| compound | space group | case | theory | remark | result | lab value |
|---|---|---|---|---|---|---|
| Mo4Ag | I4/m, no. 87 | - | r²SCAN | - | bulk elastic modulus 224 GPa | - |
| TiNb3CN3 | P3m1 | +0.8% biaxial strain in the (0001) plane | OFR2 | - | near-Fermi-level density of states (DOS, window half-width ≈ 0.2 eV) 0.440 states/eV per atom; strain energy 1.154 meV per atom; average in-plane stress (tensile positive) 2.219 GPa | - |
| FeTe (iron telluride) | Fm-3m, no. 225 | - | WC | not the ground state | near-Fermi-level density of states (DOS, window half-width ≈ 0.2 eV) 2.259 states/eV per atom; average v_F 2.149 10⁵ m/s; spin polarization P close to the Fermi level -76.80 %; maximum local spin moment 2.533 μ_B | FeTe (P4/nmm): ordered moment = 2 μB (for Fe) |
| LiZr4TiGe4 | P4/m, no. 83 | - | SevenNet-l3i5 (machine-learned potential) | - | minimum optical phonon frequency ω_min at the Γ point (imaginary modes negative) 85.00 cm⁻¹ | - |
| TaTiCo6 | Pmm2, no. 25 | (001) biaxial strain, ε = +2% | r²SCAN | doubtful | magnetic moment per atom 0.9 Bohr magnetons per atom | - |
| NbW2Mo3Co7 | R3m | -3.6% biaxial strain in the (0001) plane | r²SCAN | - | magnetic moment per atom 0.8 Bohr magnetons per atom | - |
| Al7As4Sb3 | R3, no. 146 | +2.4% [0001] uniaxial strain | r²SCAN | - | volume 26 Å3/atom | - |
| NiCo6Ag | P4/mmm | - | EAM (force field) | - | minimum optical phonon frequency ω_min at the Γ point (imaginary modes negative) 117.3 cm⁻¹ | - |
| HfIrAu | Cmcm, no. 63 | - | OFR2 | - | near-Fermi-level density of states (DOS, window half-width ≈ 0.2 eV) 0.462 states/eV per atom | - |
| MnFe3Ni8 | Fmmm, no. 69 | applied [001]–[010] shear of +1.5% | MEAM (force field) | - | strain energy 0.723 meV per atom; stress in shear 1.360 GPa | - |
| Hf3B2 | P4/mbm, no. 127 | cell parameters taken from Ta3B2 | HSE06 | - | bulk elastic modulus 283 GPa | - |
| NpI3 | P63/m | - | PBEsol | - | volumetric mass density 7.157 g/cm³; average nearest-neighbour interatomic distance 3.206 Å; lattice constant a 8.548 Å; c-axis length 4.530 Å; average distance from the I site to its 3 nearest neighbors 3.262 Å | NpI3 (Cmcm): density = 6.82 g/cm³ (298 K) |
| AuZn5 | Amm2, no. 38 | - | r²SCAN | - | heat of formation -0.1 eV/atom | - |
| CN | P63mc, no. 186 | - | TPSS | doubtful: it includes the strain energy of another functional's geometry | ΔE relative to Pnnm 1631 meV per atom | - |
| Cs2CrF5 | P4/mmm | on the lattice of Cs2MoF5 | PBEsol+DMFT | - | maximum dynamically screened moment of a d shell in the paramagnetic state 2.933 μ_B; max. d-shell μ_inst 3.013 μ_B | - |
| MnPtCu2 | P4/mmm, no. 123 | - | PET-OMat-S (machine-learned potential) | - | isotropic shear modulus μ (Hill approximation) 61.79 GPa; Hill Young's modulus E_H 163.2 GPa; second-order elastic constant C11 202.6 GPa; second-order elastic constant C12 133.8 GPa; second-order elastic constant C13 123.4 GPa; second-order elastic constant C33 198.2 GPa | - |